Formula, Space group, Case, Functional, Remark, Result
(1̄11)-oriented monoclinic ZrO₂ after surface hydroxylation (4.5 × 10¹⁴ OH/cm² in bridging sites), -, "surface O atom (bonded to 2 Zr; accepting an H bond from N; 0.4 Å below the adsorbate-free surface's top heavy atom) beside reacted HfCp(NMe2)3 (turned into C11H24HfN3 (with H from the slab, on O)), coverage 0.75 per nm²", r²SCAN on r²SCAN+rVV10 geometries, other products may be lower, "initial-state Bader charge of O (no core hole) -1.25 e; Bader charge on O in the core-hole state, including the charge of the hole -0.78 e"
4H-silicon carbide, -, "complex of the carbon self-interstitial and the hydrogen interstitial, 4H polytype, charge 0, spin 1/2, about Cs symmetry, nucleus: C with 1 C at 1.40 Å and 2 Si at 1.77 to 1.78 Å, part of the defect and with the most spin", PBEsol on HSE06 geometries, -, carbon-13 contact hyperfine coupling 30.2 MHz; dipolar ¹³C hyperfine coupling constant T (A∥ = a_iso + 2T) 47.6 MHz; Voronoi spin population of the atom 0.511 electrons
α-quartz silicon dioxide, "P3₂21, no. 154", "aluminum substituting for silicon, charge +1, spin 1, about C2 symmetry, nucleus: O with 1 Si at 1.69 Å and 1 Al at 1.80 Å, with the most spin, mean of 2 alike", HSE06, "HSE06, which gave the structure, may spread the hole too far", ¹⁷O Fermi contact term -22.1 MHz; ¹⁷O dipolar hyperfine coupling T (A∥ = a_iso + 2T) -56.4 MHz; ¹⁷O quadrupolar coupling constant CQ -12.0 MHz; quadrupole asymmetry parameter 0.61; Voronoi spin population of the atom 0.737 electrons; s-projected spin magnetization within the atom's PAW sphere 0.011 electrons
tetragonal (P42/nmc) Hf0.5Zr0.5O2 with uncompensated vacancies on 1.56% of the O sites, -, "clamped to the polar phase's (111) plane at -2% biaxial strain, in its own lowest orientation, one quasi-random Hf16Zr16O63 cell", r2SCAN, "not checked against measurements; the tetragonal cell is distorted, and is tetragonal only on average", ⟨ε∞⟩ 4.94
ZnInGaO4, R3m, "Na on Ga's site, ordered model, charge -2, no free-carrier scattering, 1e20 defects/cm³", r²SCAN + T-matrix and Boltzmann transport, "this method missed its lab check on dopants that give free carriers; the defect's scattering is probably a little low; the real, disordered material conducts heat much less well", κ_lat perpendicular to c at room temperature 23.1 W/m-K; lattice thermal conductivity along the c axis at room temperature 17.4 W/m-K
gas-phase oxygen atom transfer reaction Co(CO)₃ + N₂O → CoO(CO)₃ + N₂, -, -, transition-state theory with Eckart tunneling on ωB97M-V//ωB97X-D3(BJ), "this method missed its lab check on rates; spin-contaminated; needs a change of spin, so may be far slower", log10 of the high-pressure-limit rate constant (cm³ molecule⁻¹ s⁻¹) at 100 °C for the doublet pathway -22.6; log10 of the high-pressure-limit rate constant (cm³ molecule⁻¹ s⁻¹) at 200 °C for the doublet pathway -20.5; log10 of the high-pressure-limit rate constant (cm³ molecule⁻¹ s⁻¹) at 300 °C for the doublet pathway -19.0; log10 of the high-pressure-limit rate constant (cm³ molecule⁻¹ s⁻¹) at 400 °C for the doublet pathway -18.0
bare Ru(0001), -, "reaction Hf(NMe2)4 → Hf(NMe2)3* + NMe2* (Hf(NMe2)4 = tetrakis(dimethylamido)hafnium) at a full inhibitor layer of butanal (bound by butanal → C4H7O* + ½ H2; 3.8 per nm²), less one molecule per cell,, 1.57 nm² cell, gas at 10 Pa", transition-state theory on r²SCAN+rVV10, "not checked against measurements; a higher saddle may lie on the way; the inhibitors move aside, over an unknown barrier; with estimated vibrations", "log10 of the frequency factor for reaction of the adsorbed molecule in s⁻¹ at 250 °C 13.1; log10 of the first-order rate constant for reaction of the adsorbed species, in s⁻¹, at 250 °C 9.8"
gas-phase reaction Mo(CO)5(CNMe) → Mo(CO)5 + CNMe, -, CNMe: methyl isocyanide, r²SCAN-D4//PBE0-D3(BJ), this method missed its lab check, enthalpy of bond dissociation at 298 K 184.3 kJ mol⁻¹